{"formula": "LaGaZn", "sg": "C2/m", "xc": "DFT-PBEsol", "remark": "without LO-TO splitting", "highest-frequency Γ mode without LO–TO splitting [1/cm]": 203}
{"formula": "CdHg2MgS4", "sg": "#121", "xc": "DFT-r2SCAN", "remark": "without LO-TO splitting", "highest-frequency Γ mode without LO–TO splitting [1/cm]": 334}
{"formula": "BrCl2In", "sg": "#12", "xc": "r2SCAN+D3(BJ)", "remark": "without LO-TO splitting", "highest-frequency Γ mode without LO–TO splitting [1/cm]": 282}
{"formula": "CaMgTe2", "sg": "#123", "xc": "DFT-r2SCAN", "remark": "without LO-TO splitting", "highest-frequency Γ mode without LO–TO splitting [1/cm]": 201}
{"formula": "ordered NiSn1.25Ge0.75", "sg": "#215", "case": "+2.4% uniaxial strain along [001], other dimensions held", "xc": "PET-OMat-S (machine-learned potential)", "remark": "without LO-TO splitting", "highest-frequency Γ mode without LO–TO splitting [1/cm]": 194}
{"formula": "Al2La2O2SSe3", "sg": "#26", "xc": "r2SCAN+D3(BJ)", "remark": "without LO-TO splitting", "highest-frequency Γ mode without LO–TO splitting [1/cm]": 817}
{"formula": "Ba2BiO6Sc", "sg": "#225", "xc": "MACE-MPA-0 (machine-learned potential)", "remark": "without LO-TO splitting", "highest-frequency Γ mode without LO–TO splitting [1/cm]": 688}
{"formula": "Bi4ClI3Te4", "sg": "#8", "xc": "PET-OMat-S+D3(BJ) (machine-learned potential)", "remark": "without LO-TO splitting", "highest-frequency Γ mode without LO–TO splitting [1/cm]": 168}
{"formula": "GaInSSe", "sg": "#160", "xc": "DFT-PBEsol", "remark": "without LO-TO splitting", "highest-frequency Γ mode without LO–TO splitting [1/cm]": 223}
{"formula": "SbSeY2", "sg": "#166", "case": "on the lattice of Sc2SbSe", "xc": "DFT-r2SCAN", "remark": "without LO-TO splitting", "highest-frequency Γ mode without LO–TO splitting [1/cm]": 248}
{"formula": "Ba2FInO3", "sg": "#129", "case": "-2% biaxial strain in the (001) plane", "xc": "DFT-r2SCAN", "remark": "without LO-TO splitting", "highest-frequency Γ mode without LO–TO splitting [1/cm]": 639}
{"formula": "A15 V3Ge", "sg": "Pm-3n", "xc": "DFT-PBEsol", "remark": "without LO-TO splitting", "highest-frequency Γ mode without LO–TO splitting [1/cm]": 279}
{"formula": "NSSc2", "sg": "#160", "xc": "DFT-HSE06", "remark": "without LO-TO splitting", "highest-frequency Γ mode without LO–TO splitting [1/cm]": 473}
{"formula": "Cd4SSe2Te", "sg": "#38", "xc": "PET-OMAD-S (machine-learned potential)", "remark": "without LO-TO splitting", "highest-frequency Γ mode without LO–TO splitting [1/cm]": 249}
{"formula": "Cs2HgSiSe4", "sg": "I-42m", "xc": "PBEsol+D3", "remark": "without LO-TO splitting", "highest-frequency Γ mode without LO–TO splitting [1/cm]": 396}
{"formula": "Br6GeK2Pb", "sg": "#146", "case": "at 3 GPa", "xc": "DFT-HSE06", "remark": "without LO-TO splitting", "highest-frequency Γ mode without LO–TO splitting [1/cm]": 176}